Simulation summary

At the LAK level, CoTi (Pm-3m, cubic) (remark: doubtful) shows a magnetic moment of 0.44 μB/atom.
According to WC, a sheet of SnNiBr4 has a magnetic moment of 0.33 μB/atom.